Computed values

1. diffusive transport of germanium in the bulk of ruthenium: RPBE (remark: the same calculation in r2SCAN missed its lab check) excess energy of Ge on a substitutional site over the most favorable Ge configuration there 0.00 eV, excess energy of the Ge_Ru–V_Ru defect complex over the most favorable Ge state there 2.25 eV